| compound | symmetry | system | functional | remark | substitution energy E_sub [eV] |
|---|---|---|---|---|---|
| tetragonal palladium silver selenide (Pd5AgSe) | P4/mmm | Mn-for-Pd substitution (MnPd) (12-fold site), substituted fraction x = 1/20 | SevenNet-l3i5 (machine-learned potential) | - | 0.02 |
| monoclinic ordered Hg0.6Zn0.4Se | Cm | Li-for-Hg substitution (LiHg) (site 2 of 3), substituted fraction x = 1/9 | HSE | doubtful: it includes the strain energy of another functional's geometry | -0.65 |
| Y4As3Te | P63/mmc | Cl substituting for Te, 1 in 6 | BEEF-vdW | doubtful: it includes the strain energy of another functional's geometry | 0.02 |
| tetragonal lanthanum palladium copper arsenide (La2PdCu3As4) | P-4m2 | Y-for-La substitution (YLa), substituted fraction x = 1/8 | MACE-MPA-0 (machine-learned potential) | - | 0.71 |